* amorphous InGaZnO4 generated with a cooling rate of 3 K/ps, O atom (bonded to 1 In, 1 Ga and 1 Zn; 3.61 Å from the defect) at an O vacancy holding one H (charge +1; as H on metal; the missing O was bonded to 3 In and 1 Zn; nearest metals Zn at 2.0 Å, In at 2.0 Å, In at 2.7 Å, In at 3.1 Å and Ga at 3.3 Å): HSE06 on r2SCAN geometries (remark: such values missed their lab check; a learned potential made the glass) ¹⁷O quadrupolar coupling constant C_Q 5.59 MHz